Simulation summary

rhombohedral NbMo3S8 (space group R3m) was studied in rVV10 (remark: doubtful: the cell and its end members may not have kept one structure), where its E_mix (ref. MoS2 and NbS2, both R3m) equals -1.304 meV/atom.